Calculated properties

Compound & Symmetry & Method & Volume [Å³/atom] \\
\hline
InAlAsSb & Pmm2 & MACE-MPA-0 (machine-learned potential) & 29.4 \\
Sc₂TaNbO₈ & C2, No. 5 & DFT-PBE & 11.3 \\